DFT results

ordered Sr0.5Ca0.5Te2 (P4/nbm, tetragonal), under uniaxial strain of +1.6% in the [110] direction | LDA (remark: doubtful: the gap is so narrow that the bands may be crossed or inverted) | calculated smallest direct gap: 1.002 eV